crystal; symmetry; functional; volume [Å³/atom]
rhombohedral Sr-Ni-Cu compound SrNiCu2; R3m; DFT-r2SCAN; 19.0
triclinic ordered ReS0.5Te1.5; P-1; HSE06+D3; 23.5
hexagonal Li3Ba3SbBi2; P-62m; vdW-DF-cx; 32.2
orthorhombic zirconium gallium carbide (Zr3GaC); Cmcm; DFT-HSE06; 17.7
tetragonal Pt-Ni-Pd-Cu compound Pt4Ni3Pd3Cu2; I4/mmm; MACE-MPA-0 (machine-learned potential); 13.9
Pd5Au2Zn2; C2/m; DFT-r2SCAN; 15.1
YLuCu4O8; I-4; SevenNet-l3i5 (machine-learned potential); 10.9
monoclinic Mg-Pt-Ni compound Mg8Pt2Ni; C2/m; MACE-MPA-0 (machine-learned potential); 18.7